Formula	Symmetry	System	Theory	Change in total cell magnetization due to one vacancy [Bohr magnetons]
tetragonal ZrOS	#129	neutral Va_{O}	DFT (r2SCAN)	0.00